First-principles data

Within B1WC, HfSn2SSe5 (space group P3m1) (-0.75% uniaxial strain along [1-100]) is found to have a theoretical band gap of 1.39 eV.
Within HSE06, Y3Ni4As4 (space group Immm) is found to have a theoretical band gap of 0.00 eV.
Y2V2O7 (space group Fd-3m) (at 3 GPa) was studied in r2SCAN, where its theoretical band gap equals 0.00 eV.
KBa₂O₆I (space group R3̄) was studied in rSCAN (remark: doubtful: the cell's symmetry or starting geometry may have kept it from a lower structure), where its theoretical band gap equals 3.73 eV.
Within PBEsol, ScIn₃S₆ (space group R3̄) (+1% biaxial strain in (101̄0), no Poisson relaxation) is found to have a theoretical band gap of 1.04 eV.
Within PBEsol, In₄GeS₃ (space group I4/mmm) (external pressure of 1 GPa) is found to have a theoretical band gap of 0.00 eV.
Within r²SCAN-L, In₂GaSbN₄ (space group Amm2) (in the In₂GaAlN₄ lattice) is found to have a theoretical band gap of 0.00 eV.
Within rev-vdW-DF2, TaMo₂S₂Se₄ (space group P3m1) is found to have a theoretical band gap of 0.00 eV.
Within HSE06, Ca₄Hf₃O₁₀ (space group I4/mmm) is found to have a theoretical band gap of 5.12 eV.
Within vdW-DF2, MnFeIr2Co2In2 (space group P-4m2) (P-4m2 order with 100% unlike pairs) is found to have a theoretical band gap of 0.00 eV.
Within DD-PBE0+SOC, CS₂ (space group P4₂/mnm) is found to have a theoretical band gap of 4.88 eV.
C₇H₇ClN₂S (space group P1̄) (external pressure of 2 GPa) was studied in rVV10, where its theoretical band gap equals 3.07 eV.
Within SCAN, MoWSb₃ (space group Cm) (external pressure of 1 GPa) is found to have a theoretical band gap of 0.00 eV.
CrB-type NiB was studied in PBEsol+DMFT, where its theoretical band gap equals 0.00 eV. When it is measured, the band gap is 0 eV (metallic, no gap).
hexagonal Na₂CO₃ ((0001) biaxial strain, ε = -1.5%) was studied in HSE06, where its theoretical band gap equals 4.95 eV.
FrKNaSb (space group P-3m1) was studied in N12-SX, where its theoretical band gap equals 0.66 eV.